- Ca3PBr3 (space group P21/m, No. 11): r²SCAN+rVV10 shifted to the HSE06 gap n∞ 2.05, clamped-ion dielectric permittivity ε(∞) 4.20, 589 nm refractive index 2.17, long-wavelength birefringence 0.030, birefringence Δn at 589 nm 0.062, E_onset (direct absorption, α = 1/μm) 2.77 eV
- K2TlVCl6 (space group P-1, No. 2): r²SCAN+U+rVV10 shifted to the HSE06 gap n∞ 1.79, clamped-ion dielectric permittivity ε(∞) 3.21, 589 nm refractive index 1.85, long-wavelength birefringence 0.043, birefringence Δn at 589 nm 0.057, νd 17